Computed values

When a surface Ta atom (bonded to H and 3 N; level with the adsorbate-free surface's top heavy atom; one of 2 alike) beside reacted SiMe3(NMe2) (split into C4H12NSi (on Ta), CH2 (on Ta) and H (on Ta)) on bare θ-TaN(0001), ending in Ta (coverage 1.12 per nm²) is calculated with RPBE ΔSCF on r2SCAN+rVV10 geometries (remark: its lab check passed, but had no case like this; the surface is metastable, as it has a lower form; other products may be lower), the ΔBE(Ta 4f7/2) vs. the substrate peak is -0.79 eV.